| crystal | symmetry | system | expt. | theory | remark | net spin moment [μB per atom] |
|---|---|---|---|---|---|---|
| MnRuPtAl | F4̄3m, #216 | - | - | HSE06 | - | 1.11 |
| AgNi₅ | Pmmm, #47 | - | - | PBEsol | - | 0.48 |
| Mn3PtP | P-4m2 | - | - | PBEsol | - | 0.00 |
| CrMn₂Ni | P4/mmm, #123 | uniaxial strain ∥ [100]: +1.5% | - | r2SCAN | doubtful | 1.35 |
| Mg₄IrMn | I422, #97 | - | - | r2SCAN | - | 0.68 |
| RuCuIr₂ | Fm3̄m, #225 | - | - | r2SCAN+SOC | - | 0.75 |
| MgScCo₃Ni | R3m, #160 | - | - | LDA | - | 0.53 |
| ZrRu2N3 | P4/mmm | - | - | PBEsol | - | 0.08 |
| Ti₃NbMoSi₃ | P4mm, #99 | cell parameters taken from Ti₃NbMoAl₃ | - | optB86b-vdW | - | 0.13 |
| Co4Al3Ge | P4/mmm | -3% biaxial strain in the (001) plane, other dimensions held | - | LDA | - | 0.09 |
| ScMnRuSi₂ | I4̄m2, #119 | - | - | r2SCAN+rVV10 | - | 0.57 |
| Ni₃Cu₂Pt | C2/m, #12 | - | - | r2SCAN | - | 0.35 |
| hexagonal Mn₃Ge | - | - | Mn3Ge (D0_22, I4/mmm): saturation moment per atom = 0.23 μB (298 K, composition Mn3.4Ge) | OFR2 | - | 2.38 |
| NiCu₂Ag | P2/m, #10 | - | - | r2SCAN | - | 0.11 |
| tetragonal SrRuO₃ | I4/mcm, #140 | (110) biaxial strain, ε_∥ = +1%, ε_⊥ = 0 | unstrained SrRuO3 (orthorhombic): saturation moment per atom = 0.28 μB (low temperature) | LDA | - | 0.28 |
| Cr₂InB | P6₃/mmc, #194 | cell parameters taken from Cr₂AlB | - | PBEsol | - | 0.05 |
| Cu₂NiSiS₃Te | Cm, #8 | - | - | optB86b-vdW | - | 0.19 |
| Mn6Zn2CN | Fm-3m | - | - | HISS | - | 2.31 |
| Zr₆Cr₃CuIr₂ | Cmmm, #65 | - | - | r2SCAN+rVV10 | - | 0.33 |
| VGaF₆ | R3̄, #148 | (0001)-plane biaxial strain: +0.75% | - | HSE06 | - | 0.25 |
| Ba2SrRe2O8 | R-3m | - | - | HSE06 | not the ground state | 0.31 |
| Ti6Co4CuAg | I4/mmm | - | - | PBEsol+SOC | - | 0.30 |
| B2 TiCo | Pm-3m | +3% biaxial strain in the (110) plane | - | PBEsol | - | 0.36 |
| Ti₃Ni₂Ga | P4/mmm, #123 | cell parameters taken from Sc₃Ni₂Ga | - | PBEsol | - | 0.15 |
| MnCu₈ | I4/mmm, #139 | cell parameters taken from MnPt₈ | - | r2SCAN+rVV10 | - | 0.50 |
| Ba2TaMnO6 | Fm-3m | - | - | PBEsol+U | not the ground state | 0.40 |
| Co₃PtAl₄ | R3, #146 | - | - | PBEsol+SOC | - | 0.10 |
| ZnCu3O4 | Pmm2 | - | - | LDA | - | 0.00 |
| CrRh₂Sn | I4/mmm, #139 | uniaxial strain ∥ [110]: -1% | - | PBEsol | - | 0.00 |
| DyYV₂O₈ | I4̄m2, #119 | - | - | PBEsol | - | 0.42 |
| Ba₂Fe₂OSe₂F₂ | I4/mmm, #139 | - | - | optB88-vdW | - | 0.88 |
| ErPt₅ | P6/mmm, #191 | - | - | r2SCAN | - | 0.47 |